Calculated properties

compound, symmetry, functional, worst-axis resistivity scaling figure of merit ρ0 × λ [×10⁻¹⁶ Ω m²]
intermetallic RuCuAl, Cmmm, r2SCAN, 20.2